First-principles data

[r²SCAN] Ti₃MgO₆, thin (11-20)-oriented layer, ca. 8 Å thick, in the ordered crystal's own setting, outermost O sites occupied by C: CBM depth below vacuum = 4.58 eV
[r²SCAN] monoclinic Na₂HOBr(010) surface (space group P2₁/m, monoclinic), 5.6-Å-thick slab: CBM depth below vacuum = 1.61 eV
[GGA-PBEsol] rhombohedral GeP (germanium phosphide) (space group R3m, rhombohedral), 2D sheet, 1-layer-thick film: CBM depth below vacuum = 4.46 eV
[HISS+SOC] tetragonal Ga₂HgPo₄(101) surface (space group I-42m, tetragonal), 11.0-Å-thick slab: CBM depth below vacuum = 3.92 eV
[DFT-LDA] monoclinic Ga₆P₂As₃Sb(010) surface (space group Cm, monoclinic), 17.9-Å-thick slab: CBM depth below vacuum = 4.06 eV
[DFT-LDA] rhombohedral Zn₂CdMgTe₄(11-20) surface (space group R3m, rhombohedral), 11.0-Å-thick slab: CBM depth below vacuum = 3.71 eV
[GGA-PBEsol] MgH2OCl2 (space group Pnma), (100) surface, 8.8 Å film: CBM depth below vacuum = 2.43 eV
[N12] Mg2C3 (space group C2/m), (010) surface, 11.6 Å film: CBM depth below vacuum = 2.20 eV
[PBEsol+D3] Cd2HgSSe2 (space group I-4m2), (100) surface, 6.4 Å film: CBM depth below vacuum = 4.20 eV
[rev-vdW-DF2] rhombohedral SrGe₂As₂ (space group R-3m, rhombohedral), 2D sheet, 1-layer-thick film: CBM depth below vacuum = 3.93 eV
[GGA-PBEsol] hexagonal zinc metatitanate(10-11) surface, 16.7-Å-thick slab: CBM depth below vacuum = 3.92 eV
[HISS] barite-type potassium tetrafluoroborate(100) surface, 13.0-Å-thick slab: CBM depth below vacuum = 0.43 eV
[GGA-PBEsol] Ti₂TeSe₆, Po at the Te position (PoTe) in a sheet, on 1 of 5 sublattice sites: CBM depth below vacuum = 5.20 eV
[v2-sregTM] trigonal AsP (space group P3m1, trigonal), 2D sheet, 2 ML (remark: doubtful): CBM depth below vacuum = 4.74 eV
[r²SCAN] SnAt2, In substituting for Sn in a sheet, 1 in 12: CBM depth below vacuum = 4.71 eV
[GGA-PBEsol] ferropseudobrookite (iron dititanate), (001) face, 5.0-Å-thick slab: CBM depth below vacuum = 3.84 eV